According to HSE06 on r2SCAN geometries, an O atom (bonded to 1 In and 3 Zn; 3.00 Å from the defect) at an O vacancy (charge 0; the missing O was bonded to 4 Zn; nearest metals Zn at 1.5 Å, Zn at 1.6 Å, Zn at 1.7 Å, Zn at 2.9 Å and Zn at 3.2 Å) in amorphous In-Ga-Zn oxide (In:Ga:Zn = 5:1:6) (remark: such values missed their lab check; a learned potential made the glass) has a ¹⁷O QCC (C_Q) of -1.85 MHz.
According to transition-state theory on r2SCAN+rVV10, the reaction Ge-O-H* + ZrCl4 → Ge-O-ZrCl3* + HCl (next cycle's ligand exchange; following O-H* + GeCl4 → O-GeCl3* + HCl and then O-GeCl3* + H2O → O-GeCl2(OH)* + HCl and then O-GeCl2(OH)* + H2O → O-GeCl(OH)2* + HCl and then O-GeCl(OH)2* + H2O → O-Ge(OH)3* + HCl; the grafted Ge is bonded to one O of the surface) on hydroxylated α-cristobalite SiO2(101) (single silanols, 4.9 OH/nm²) (computational cell spanning 1.63 nm^2) (remark: this method missed its lab check on barriers; a lower path may exist; the products lie above the transition state) has a decadic logarithm of the unimolecular rate constant (s⁻¹) for reaction of the adsorbed complex at 100 °C of 0.7, a decadic logarithm of the unimolecular rate constant (s⁻¹) for reaction of the adsorbed complex at 200 °C of 3.2, a decadic logarithm of the unimolecular rate constant (s⁻¹) for reaction of the adsorbed complex at 300 °C of 4.9 and a decadic logarithm of the unimolecular rate constant (s⁻¹) for reaction of the adsorbed complex at 400 °C of 6.0.
According to PBEsol on r2SCAN+rVV10 geometries, the Nb(001)/Pca2_1-Hf0.5Zr0.5O2(001)/Nb(001) junction in short circuit (8-cation-layer monodomain ordered-alloy film, abrupt interfaces, body-centered cubic niobium strained to match, cubic fluorite as the polarization reference) (remark: the same calculation in HSE06 missed its lab check) has a conduction-band offset from the electrode Fermi level (P away from the interface) of 1.16 eV, an n-type SBH (polarization into the interface) of 0.89 eV, a p-type Schottky barrier with polarisation pointing away from the interface of 2.88 eV and a hole SBH at the interface on the head side of the polarization vector of 3.14 eV.
According to harmonic transition-state theory on rev-vdW-DF2, the reaction H2* → 2 H* on Ni-terminated δ-Ni2Si(100) (axes b < a < c) precovered with 11.5 H per nm² (1.05 nm² cell) (remark: this method missed its lab check on clean surfaces' barriers) has a log₁₀ of the forward rate constant kf (s⁻¹) at 200 °C of 8.2, a log₁₀ of the forward rate constant kf (s⁻¹) at 300 °C of 9.0, a log₁₀ of the forward rate constant kf (s⁻¹) at 400 °C of 9.5, a log10 of the backward rate constant in site⁻¹ s⁻¹ at 300 °C and unit coverages of 13.1 and a log10(reaction probability per collision from the gas) at 300 °C, site blocking by the layer ignored of -3.9.
According to HSE06, tantalum on the hafnium site paired with indium on the hafnium site in monoclinic HfO2 (P21/c, monoclinic) (charge +1, spin 1/2, about C1 symmetry, nucleus: Ta with 7 O at 1.93 to 2.25 Å, part of the defect, 3.71 Å from the atom with the most spin) (remark: transition-metal guests' couplings missed their lab check; the PAW potential made test molecules' isotropic parts too large; the isotropic part lacks core polarization; in a test radical the isotropic part was over 25% off the all-electron value) has an A(¹⁸¹Ta) principal component (smallest in magnitude) of -1.69 MHz, an intermediate-magnitude principal value of the ¹⁸¹Ta hyperfine coupling tensor of -2.39 MHz and a ¹⁸¹Ta hyperfine tensor principal value of largest magnitude of -2.69 MHz.
At the PBE0-D3(BJ)/SMD//B3LYP-D4 with 12 explicit outer waters level, ligand substitution in aqueous medium ([Hf(OH)4(H2O)2] + C6H9NO6 ⇄ [Hf(C6H6NO6)(OH)(H2O)3] + 2 H2O) (ligand, in any protonation state: nitrilotriacetate) (remark: not checked against measurements, and ωB97M-V/SMD's mean absolute error on binding constants is 2.5 log units; a structure keeps a stray imaginary mode) shows a common logarithm of the reaction equilibrium constant at 25 °C of 15.6.
According to G0W0@ωB97X-D3(BJ)//ωB97X-D3(BJ), gaseous TeF3 (name: tellurium trifluoride) (remark: not checked against measurements) has a BE of occupied level 7 (levels counted from the highest, degeneracies grouped) of 15.2 eV, a BE of occupied level 8 (levels counted from the highest, degeneracies grouped) of 16.0 eV, a BE of occupied level 9 (levels counted from the highest, degeneracies grouped) of 16.2 eV, a BE of occupied level 10 (levels counted from the highest, degeneracies grouped) of 16.9 eV, a BE of occupied level 11 (levels counted from the highest, degeneracies grouped) of 17.3 eV and a BE of occupied level 12 (levels counted from the highest, degeneracies grouped) of 21.7 eV.
According to r2SCAN ΔSCF, a Ga atom (with a share of the trapped electrons; neighbours O at 1.82, 1.90 and 2.01 Å; nearest metal Ga at 2.48 Å; 1.53 Å from the defect) at an O vacancy with one H 2.6 Å away (charge -1; as H on metal; the missing O was bonded to 4 Ga; the metals nearest to the vacant site are Ga at 1.5 Å, Ga at 1.8 Å, Ga at 2.3 Å, Ga at 2.3 Å and Ga at 3.3 Å) in am-Ga2O3 (remark: not checked against measurements; a learned potential made the glass; metals trap two of the electrons; without the cell's charged background, about 0.2 eV higher per unit of positive charge) has a core-electron binding energy shift ΔCEBE of Ga 2p from the Ga mean in the defect-free film of -0.90 eV.
At the optB88-vdW//rev-vdW-DF2 level, the deposition of HfSi2(s) from HfCl4(g) and 4 SiH2Cl2(g), releasing 2 SiCl2(g) and 8 HCl(g) (remark: this method missed its lab check, putting depositions too far uphill) shows a ZPE-uncorrected reaction energy (electronic energies only) of 10.11 eV, a reaction Gibbs energy at 200 °C with all gaseous species at partial pressures of 1 bar of 6.82 eV, a reaction Gibbs energy at 300 °C with all gaseous species at partial pressures of 1 bar of 6.19 eV and a reaction Gibbs energy at 400 °C with all gaseous species at partial pressures of 1 bar of 5.55 eV.
At the ωB97M-V/SMD//B3LYP-D4 level, W–O bond cleavage in WO2(OH)-OWO2OH (WO3 cluster model) by two HF molecules in aqueous solution (3 more waters included explicitly, 1 mol dm⁻³ etchant with its components already associated, metal first takes up the new ligand) (remark: this method missed its lab check; includes the metal's uptake of water; the metal may hold too few waters; forms with a further bridge, which can be much lower, were left out) shows a product complex (PC) electronic energy relative to infinitely separated reactants of -129.4 kJ/mol.
According to RPBE//rev-vdW-DF2, atomic H adsorbed on Ru/Si-terminated CsCl-type RuSi(110) precovered with 8.2 CH3 per nm² (periodic surface cell of 0.97 square nanometres) (remark: the same calculation in rev-vdW-DF2 missed its lab check on clean surfaces; the surface itself rearranges) has a formation energy relative to H2(g) of -0.05 eV and a ΔE_ads relative to the clean surface (positive = weaker adsorption) of 0.04 eV.
At the PBEsol on r2SCAN geometries level, ruthenium diffusion via vacancies in AlOs (Pm-3m, cubic) (substitutional on the Os site, paired with V_Os) (remark: not checked against measurements) shows a vacancy–solute binding energy, positive for attraction of 0.03 eV.
At the r2SCAN molecular dynamics level, the recoil ejection of SiH from the surface of Si0.5Ge0.5(100)-(2×1), with one H on each dimer atom (kick 50° from the outward normal at a random open azimuth to the group SiH as a whole, which has 3 Si-Ge bonds to the surface and whose Si lies 1.47 Å below the highest atom, 1.22 nm² cell at 0 K, one trajectory after a recoil of 8.626 eV, the departing fragment being the kicked atoms with any ligands that hung on them, less any that have broken away) shows a F_restore on the departing fragment, t = 144.02 fs of 0.16 eV/Å.
According to r2SCAN on HSE06 geometries, fluorine on the oxygen site paired with fluorine on the oxygen site in ZrHfO4 (Pc, monoclinic) (polar orthorhombic phase, Hf and Zr in alternate (001) planes, charge -1, spin 1/2, on the O site with 1 Hf and 2 Zr at a mean 2.11 Å and the O site with 1 Hf and 2 Zr at a mean 2.11 Å, about C1 symmetry, nucleus: Zr with 6 O at 2.09 to 2.55 Å and 1 F at 2.14 Å, 3.31 Å from the atom with the most spin) (remark: not checked against measurements; this charge is never the stable one) has an e²qQ/h (⁹¹Zr) of 36.1 MHz.
According to r2SCAN+rVV10, a rearranged form of bare monoclinic ZrO2(001), after replacing 0.9 O per nm² by 2 Cl each (1.07 nm² cell) (remark: from a provisional projection) has an ICOHP(Cl-Zr), mean for added Cl bonded to 2 Zr of -2.94 eV and a mean ICOBI per Cl–Zr bond, added Cl with 2 Zr neighbours of 0.44.
According to optB88-vdW//rev-vdW-DF2, the reaction Hf(MeCp)(CH3)* → Hf(CH3)* + (MeCp)* on Hf/N-terminated HfN(100) (remark: the same calculation in rev-vdW-DF2 missed its lab check; DFT didn't follow the whole path) has an Ea from the adsorbed reactant of 1.57 eV.
At the r²SCAN level, an O atom (bonded to 1 Ga and 3 Zn; 3.78 Å from the defect) at an O vacancy holding one H (charge -1; as H on metal; the missing O was bonded to 1 Ga and 3 Zn; nearest metals Ga at 1.6 Å, Zn at 1.8 Å, Zn at 2.1 Å, Zn at 2.7 Å and Ga at 3.2 Å) in a-GaZnO (Ga:Zn = 1:5) (remark: not checked against measurements; a learned potential made the glass; metals trap two of the electrons, and in HSE06 such forms are almost never as stable as charge +1; without the cell's charged background, about 0.2 eV higher per unit of positive charge; with the core hole its sign may differ) shows an O 1s XPS binding energy shift (initial-state approximation) referenced to the mean of all O sites in the defect-free film of 0.07 eV and an initial-state O 1s core-level shift (CLS) from the same atom's binding energy in the pristine structure of -0.44 eV.
According to rev-vdW-DF2, an ordered monolayer of the sulfonic acid C10H5F17O3S (R-SO3H → RSO3* + ½ H2, R = 1H,1H,2H,2H-perfluorodecyl) on bare Co(0001) substrate (3.81 molecules/nm², 2 per cell) (remark: this kind of calculation missed its lab check; such tilts were far too large) has a tail tilt ⟨θ⟩ from the surface normal of 28.5 deg.
According to ωB97X-D3(BJ), the reactant complex of the gas-phase abstraction Cu(iPr-amd) + O → Cu(CH3CH(CH2)NC(CH3)NCH(CH3)CH3) + OH (triplet; iPr-amd: N,N'-diisopropylacetamidinate) has a molar entropy at 298 K and 1 bar referenced to the isolated reactants of -110.9 J/(mol K), a length of the additional Cu-O bond between the two reactants of 1.76 Å, a Mayer bond order of the additional Cu–O bond between the two reactants of 1.12, a sum of Hirshfeld charges on the atoms of the first reactant of 0.36 e and a total spin population on the atoms of the first reactant of 0.86.
At the HSE06 level, titanium on the hafnium site paired with a silicon-on-hafnium antisite defect in HfSiO4 (I41/amd, tetragonal) (lowest-energy configuration for each charge state) (remark: the supercell may bias an open shell's anisotropy; it may have changed its form; not checked against measurements) shows a CTL (0/-1) referenced to the valence band edge, cell volume changed hydrostatically by -1.5% of 3.751 eV and an ε(0/-1) − E_VBM at -2% biaxial (001) strain of 3.914 eV.
At the r²SCAN level, nitrogen on the oxygen site in hexagonal La2O3 (total magnetic moment 0 μB for q = +1 and 1 μB for q = 0, metastable configuration at q = 0) (remark: one charge is never the lowest (negative U); such values missed their lab check) shows an E_rel (q = +1, from the q = 0 geometry) of 1.01 eV, an electron–phonon coupling strength (Huang–Rhys factor) in charge state +1, from the geometry of charge state 0 of 41, an effective phonon energy at charge +1, +1/0 configuration coordinate of 19 meV and an effective phonon energy at charge 0, +1/0 configuration coordinate of 19 meV.
At the HSE06 level, interstitial cobalt (Co(i)) diffusion in cassiterite (SnO2) (path: the lowest for long-range travel along one line, charge +3) (remark: a change of spin could lower the barrier; the supercell may bias an open shell's anisotropy; not checked against measurements) shows a strain derivative of the migration barrier for biaxial strain in the (001) plane (tensile positive) of -85 meV/% and a slope of the hopping barrier versus tensile strain for uniaxial loading along [100] of -18 meV/%.
According to RPBE//rev-vdW-DF2, an adlayer of hfac on Al/Cu-terminated η2-CuAl(001) (axes b < c < a) (1.48 nm² cell, hfac: hexafluoroacetylacetonate) (remark: not checked against measurements; at best metastable in rev-vdW-DF2) has a ΔEf per adsorbate at θ = 0.7 nm⁻² (ref. H2O(g), CH4(g), HF(g), H2(g)) of 9.66 eV and a ΔEf per adsorbate at θ = 2.0 nm⁻² (ref. H2O(g), CH4(g), HF(g), H2(g)) of 10.02 eV.
According to harmonic transition-state theory on r2SCAN+rVV10//rev-vdW-DF2, the decomposition of surface-bound HCOOH to surface-bound COOH and H on Rh(111) with 3.0 coadsorbed PF3 per nm² (periodic surface cell of 1.01 square nanometres) (remark: the same calculation in rev-vdW-DF2 missed its lab check on clean surfaces' barriers; any barrier to entering the layer is left out; the slab's lower magnetic state isn't used) has a log10(reaction probability per collision from the gas) at 300 °C, site blocking by the layer ignored of 0.0.